Computed values

[r2SCAN] orthorhombic ordered Sr0.5Ca0.5TiO3 [#63], point defect Fe_Ti, 25% Fe substitution: theoretical E_LUMO − E_HOMO = 0.000 eV
[PBE] monoclinic CdGa4As4Se [#8], point defect Zn_Ga (site 2 of 4), on 1 of 12 sublattice sites: theoretical E_LUMO − E_HOMO = 0.000 eV
[LDA] In2Ga2As3Sb [R3m], Sn substituting for In (next to 4 As), 1 in 8: theoretical E_LUMO − E_HOMO = 0.000 eV
[vdW-DF2] orthorhombic TiNiGe [#62]: theoretical E_LUMO − E_HOMO = 0.000 eV
[LDA] AgIn5Se8 [P-42m]: theoretical E_LUMO − E_HOMO = 0.108 eV
[PBE] trigonal HfSnS2Se2 [#156], neutral point defect Sn_S (next to 3 Sn), 24-atom simulation cell: theoretical E_LUMO − E_HOMO = 0.000 eV
[PBE] tetragonal LaAlSi [#109] (remark: doubtful): theoretical E_LUMO − E_HOMO = 0.099 eV
[LDA] trigonal CdZn2Te3 [#156], point defect As_Te (next to 1 Cd and 3 Zn), 8.33% As substitution: theoretical E_LUMO − E_HOMO = 0.000 eV
[LDA] trigonal ordered Sn0.5Ge0.5 [#156], neutral point defect Vac_Ge (site 3 of 4), 32-atom simulation cell: theoretical E_LUMO − E_HOMO = 0.000 eV
[PBEsol] monoclinic ordered InAs0.75Sb0.25 [#8], neutral point defect H_i, 32-atom simulation cell: theoretical E_LUMO − E_HOMO = 0.000 eV
[LDA] trigonal CdHg5S5Se [#156]: theoretical E_LUMO − E_HOMO = 0.000 eV
[PBE0@PBE] orthorhombic Pb3Se2Te [#71], neutral point defect Vac_Te, 30-atom simulation cell: theoretical E_LUMO − E_HOMO = 1.117 eV
[HSE06] wurtzite cadmium(II) telluride [#186], neutral point defect Cd_Te, 36-atom simulation cell: theoretical E_LUMO − E_HOMO = 0.133 eV
[PBE] trigonal TiSnS3Se [#156], point defect Ta_Ti, on 1 of 4 sublattice sites: theoretical E_LUMO − E_HOMO = 0.000 eV
[HSE06+D3(BJ)] In3Al2NAs4 [Cm], Pb substituting for Al (site 2 of 2), 1 in 6: theoretical E_LUMO − E_HOMO = 0.000 eV
[HSE06] tetragonal KMgP [#129], neutral point defect Vac_K, 24-atom simulation cell: theoretical E_LUMO − E_HOMO = 0.000 eV, max. atomic spin moment ms = 0.098 μ_B
[PBE] monoclinic ordered In0.75Ga0.25Sb [#8]: theoretical E_LUMO − E_HOMO = 0.000 eV
[HSEsol] Li3Sb [Fm-3m], neutral H interstitial, 32-atom cell (remark: doubtful: the moment doesn't fit the electron count, so bands are partly filled on this k-mesh): theoretical E_LUMO − E_HOMO = 0.000 eV, net spin magnetic moment per cell = 0.748 μ_B, max. atomic spin moment ms = 0.138 μ_B
[PBEsol+D3(BJ)] trigonal Ga2AlAsSb2 [#156]: theoretical E_LUMO − E_HOMO = 0.000 eV
[PBE] monoclinic AgP2 (silver diphosphide) [#14], neutral point defect P_i, 24-atom simulation cell: theoretical E_LUMO − E_HOMO = 0.000 eV
[revPBE] trigonal ordered Ga0.5Al0.5N [#156], point defect Mn_Al (site 2 of 2), biaxial ε∥ = +2% on (0001), 25% Mn: theoretical E_LUMO − E_HOMO = 0.000 eV
[r2SCAN0] W3MoSe4Te4 [Pmm2], Bi substituting for Te (next to 1 Mo and 2 W), 25% Bi: theoretical E_LUMO − E_HOMO = 0.000 eV
[rVV10] Bi4Se3Te3 [Cm]: theoretical E_LUMO − E_HOMO = 0.118 eV
[PBE] MgCd3S4 [P21/m], Te substituting for S (next to 6 Cd), 1 in 16: theoretical E_LUMO − E_HOMO = 0.151 eV